DFT results

Crystal; Symmetry; System; Theory; Result
IrNi2CuAl4; Pmm2; -; DFT (r2SCAN); "lattice constant a 2.926 Å; lattice constant b 5.804 Å; lattice constant c 11.75 Å"
MgCdSSe; Pmc2_1; -; hybrid DFT (HSE06); "lattice constant a 4.204 Å; lattice constant b 7.236 Å; lattice constant c 6.783 Å; density 3.988 g/cm³; mean distance to the nearest neighbour 2.508 Å; shortest distance between two atoms 2.450 Å"
PtNi3Si5; P3m1; -; DFT (r2SCAN); "lattice constant a 3.745 Å; lattice constant c 9.889 Å"
LaAuSi; P-6m2; -; DFT (r2SCAN); "lattice constant a 4.337 Å; lattice constant c 4.312 Å; density 8.606 g/cm³; mean distance to the nearest neighbour 2.771 Å; shortest distance between two atoms 2.504 Å"
W3ReS2Se6; Pm; -; r2SCAN+D3(BJ); "lattice constant a 5.658 Å; lattice constant b 3.240 Å; lattice constant c 12.94 Å"
Ga2Al3As4Sb; Imm2; -; hybrid DFT (HSE06); "lattice constant a 4.090 Å; lattice constant b 4.090 Å; lattice constant c 28.83 Å; density 4.420 g/cm³; mean distance to the nearest neighbour 2.488 Å; shortest distance between two atoms 2.473 Å"
AuCu2AlS4; I-42m; -; DFT (r2SCAN); "lattice constant a 5.400 Å; lattice constant c 10.45 Å"
Nb2Al; I4/mcm; substitutional Zn on the Al site, 1 out of 16; DFT (r2SCAN); "lattice constant a 6.335 Å; lattice constant c 5.185 Å; mean distance from the doped site to its 10 nearest neighbours 2.678 Å; change in volume per atom -0.246 %"
Ba3V2O8; R-3m; substitutional Na on the Ba site (6-fold site), 1 out of 6; DFT (r2SCAN); "lattice constant a 5.782 Å; lattice constant c 21.25 Å; mean distance from the doped site to its 6 nearest neighbours 2.745 Å; change in volume per atom -0.706 %"
TiSnTaSe6; P3m1; substitutional Pb on the Sn site, 1 out of 4; r2SCAN+D3(BJ); "lattice constant a 3.637 Å; lattice constant c 18.49 Å; mean distance from the doped site to its 6 nearest neighbours 2.737 Å; change in volume per atom 0.603 %"
ordered Hf0.75Ti0.25O2; P-43m; substitutional N on the O site (3-fold site), 1 out of 16; DFT (r2SCAN); "lattice constant a 5.048 Å; mean distance from the doped site to its 3 nearest neighbours 2.114 Å; change in volume per atom 1.150 %"
FeMoO4; F-43m; substitutional vanadium on the Mo site, 1 out of 4; DFT (r2SCAN); "lattice constant a 8.406 Å; mean distance from the doped site to its 4 nearest neighbours 1.711 Å; change in volume per atom -2.563 %"
Sn2HfF8; -; 2D slab; hybrid DFT (HSE06); "lattice constant a 7.526 Å; lattice constant b 9.780 Å; height between the outermost atoms 3.053 Å"
ordered Hg0.75Zn0.25Te; Amm2; -; DFT (r2SCAN); "lattice constant a 4.557 Å; lattice constant b 9.140 Å; lattice constant c 12.94 Å"
BaRuIrGe2; I-4m2; -; DFT (r2SCAN); "lattice constant a 4.295 Å; lattice constant c 11.41 Å"
RbCoCl3; P63/mmc; Bi substituting for Co, 1 in 6; DFT (PBEsol); "lattice constant a 7.019 Å; lattice constant c 5.931 Å; mean distance from the doped site to its 6 nearest neighbours 2.675 Å; change in volume per atom 6.113 %"